Calculated properties

r²SCAN+rVV10 gives lithium aluminum disulfide (LiAlS2) (R-3m) a magnetic moment of 0.00 μB per atom. DFT (r2SCAN) gives Co13Ni16 (I-43m) a magnetic moment of 1.22 μB per atom.